Computed values

Gd<sub>3</sub>Pd<sub>2</sub> in P2<sub>1</sub>/c, no. 14 by r²SCAN => shortest Pd–Pd distance 2.87 Å, distance between the nearest gadolinium and palladium atoms 2.94 Å
Cd<sub>3</sub>AsI<sub>2</sub>Cl in Pm, no. 6 by r2SCAN+rVV10 => distance between the nearest cadmium and arsenic atoms 2.54 Å, distance between the nearest cadmium and chlorine atoms 2.60 Å, distance between the nearest cadmium and iodine atoms 2.79 Å